When [Mn(H2PO4)2(H2O)4] dissolved in water (octahedral, sextet, ligand bound by 2 phosphoryl O, protonated at phosphoryl O ×4; ligand, in any protonation state: phosphate) is calculated with B3LYP-D4/C-PCM with no outer waters, the shortest Mn–O(phosphoryl) bond length is 2.157 angstrom, the longest manganese–phosphoryl O bond length is 2.202 angstrom, the r_min(Mn–O_water) is 2.220 angstrom and the length of the longest manganese–water bond is 2.272 angstrom.